First-principles data

1. CaLa2SnN (P4/mmm), neutral La vacancy, 30-atom cell, from the pure elements: DFT-HSE06 (remark: doubtful: it includes the strain energy of another functional's geometry) energy of formation 1.3 eV
2. trigonal TiNb3C2As2 (#156), (11-20) face, 6.5 Å film: DFT-r2SCAN calculated E_gap 0.0 eV
3. tetragonal TiWCo3Al3 (#115), neutral Co vacancy (V_Co) (next to 4 Al, 4 Co and 4 W), 32-atom cell: DFT-r2SCAN N(E) within ~0.4 eV of E_F 0.591 states/eV per atom, spin polarisation in the vicinity of the Fermi level -17.51 %, net μ_spin per cell 22.24 Bohr magnetons, maximum site-projected spin moment 1.823 Bohr magnetons
4. tetragonal Rb5NaO2Te (#123), neutral Na vacancy (V_Na), 36-atom cell: DFT-PBEsol net μ_spin per cell 1 Bohr magnetons, maximum site-projected spin moment 0.331 Bohr magnetons
5. tetragonal SrCa2Au (#99): DFT-PBEsol N(E) within ~0.2 eV of E_F 0.887 states/eV per atom, average Fermi velocity 3.465 10⁵ m/s, VRH shear modulus G 12.76 GPa, Young's modulus E in the Hill approximation 32.90 GPa, elastic constant C11 51.11 GPa, elastic constant C12 14.37 GPa
6. monoclinic BeSnPBi (#9): DFT-PBEsol cell volume per atom 24 Å³ per atom
7. hexagonal TiNbAlN (#187), (11-20) face, 7.5 Å film: r2SCAN+SOC vacuum work function 3.4 eV
8. rhombohedral Co3Ni2 (#166), (0001) face, 10.0 Å film: PBEsol+DMFT calculated E_gap 0.0 eV
9. tetragonal scandium monotelluride (#129), (110) face, 14.1 Å film: r2SCAN+SOC vacuum work function 3.5 eV
10. monoclinic La3Ni8Sn (#8), neutral Ni vacancy (V_Ni) (site 1 of 4), 36-atom cell: DFT-r2SCAN mean outward displacement of first-shell atoms from the defect site 0.168 Å, maximum displacement of a host atom from its unrelaxed position 0.857 Å
11. tetragonal Ti5CN4 (#139), (001) face, 10.6 Å film: rMS-RPBEl N(E) within ~0.2 eV of E_F 0.502 states/eV per atom
12. monoclinic In2Ga2Al2PN5 (#5): DFT-r2SCAN alloy formation enthalpy from the Pmm2 parent compounds InGaAlN3 and InGaAlP3 114.8 meV atom⁻¹
13. Hf4O (Pm-3m): DFT-r2SCAN N(E) within ~0.4 eV of E_F 0.666 states/eV per atom
14. NbPd5Ag2 (I4/mmm), Pt substituting for Pd (next to 4 Ag, 2 Nb and 6 Pd), 1 in 20: DFT-HSE06 N(E) within ~0.4 eV of E_F 0.336 states/eV per atom
15. trigonal Fe2CoNi3 (#164), (11-20) face, 3.7 Å film: PBEsol+SOC γ_surf 2.6 J/m^2
16. NiAs-type cobalt monosulfide (#194), (10-10) face, 14.3 Å film: DFT-HSE06 N(E) within ~0.2 eV of E_F 0.305 states/eV per atom